Simulation summary

GaAl2As2P (space group Cm) by DFT-PBE -> hole mass (harmonic mean over directions) 0.218 m_e, shear modulus (Hill average) 42.70 GPa, Young's modulus (Hill average) 106.5 GPa, highest zone-centre vibration of the computed cell 405.1 cm⁻¹, energy of mixing from GaAl2P3 and GaAl2As3 in the Imm2 structure 2.793 meV/atom